First-principles data

Crystal & Symmetry & Case & Method & Result \\
\hline
Ti2WNb2C5 & R3m & - & optB88-vdW & density of states within about 0.4 eV of the Fermi level 0.334 states/eV per atom \\
TaNbGe4 & C2/m & (100) surface, 8.5 Å film & r2SCAN meta-GGA & density of states within about 0.2 eV of the Fermi level 0.407 states/eV per atom \\